First-principles data

Co$_{2}$CuAl$_{3}$ in C2/m, monoclinic, (001) biaxial strain, ε = -2.4% by EAM (force field) (remark: doubtful: it relaxed to a cell whose proportions differ from the given one's by over 8%) -> energy relative to the unstrained cell 8.149 meV/atom, mean in-plane stress, positive in tension -3.854 GPa
SrPbTi$_{2}$O$_{6}$ in P4/mmm, tetragonal, (001) biaxial strain, ε = +1% by MACE-MPA-0+D3(BJ) (machine-learned potential) -> energy relative to the unstrained cell 2.581 meV/atom, mean in-plane stress, positive in tension 3.322 GPa